Simulation summary

| Compound | Space group | Case | Functional | Remark | ΔE_sub [eV] |
|---|---|---|---|---|---|
| trigonal HfSnS2Se2 | P-3m1 | Bi at the Sn position (Bi_Sn), 1/4 substitution | r²SCAN+D3(BJ) | - | 1.34 |
| D022 VAl3 | I4/mmm | Re at the Al position (Re_Al) (site 2 of 2), 1/27 substitution | HSE06 | - | 1.80 |
| Sb2STe2 | R-3m | Ge substituting for Sb, 1 in 14 | r²SCAN+D3(BJ) | - | 0.56 |
| monoclinic BaSnZnSb2 | Cc | S at the Sb position (S_Sb) (8-fold site), 1/12 substitution | HSE06 | - | -0.45 |
| A15 V3Pd | Pm-3n | Nb at the vanadium position (Nb_V), 1/24 substitution | HSE06 | - | 0.15 |
| monoclinic CdGa4Sb4Se | Cm | S at the Sb position (S_Sb) (site 2 of 4), 1/12 substitution | LDA | doubtful: it includes the strain energy of another functional's geometry | -0.14 |
| tetragonal YRu2GeP | I4mm | Ni at the Ru position (Ni_Ru), 1/10 substitution | MACE-MPA-0 (machine-learned potential) | - | 0.33 |
| tetragonal Ca2MnPd3As4 | P-4m2 | Zr at the Ca position (Zr_Ca), 1/8 substitution | r2SCAN | - | 1.32 |